Calculated properties

β-GaAgO2, +5.4% shear deformation between [001] and [010]; HSEsol; calculated bandgap energy 1.68 eV; vs experiment: unstrained GaAgO2 (β, Pna21): band gap = 2.1 eV
BiAs7S12 (space group Pm), +1.6% biaxial strain in the (010) plane; rVV10; calculated bandgap energy 0.93 eV
Hg4PbMg2Se7 (space group R3m); DFT-HSE06; calculated bandgap energy 0.69 eV
MgNbRh2 (space group Fm-3m), on the lattice of MgNbFe2; HISS; calculated bandgap energy 0.00 eV
AuCsS2O8 (space group P-1), in the RbAuS2O8 lattice; GW (G0W0@HSE06); calculated bandgap energy 5.45 eV
C49 TiSi2 (space group Cmcm); PBEsol+DMFT; calculated bandgap energy 0.00 eV; vs experiment: band gap = 0 eV (C49, metallic, no gap)
Bi2ZnNb6 (space group P-62m); DFT-r2SCAN; calculated bandgap energy 0.00 eV
C4H3F2N (space group Pbca); evGW0@PBEsol; calculated bandgap energy 6.18 eV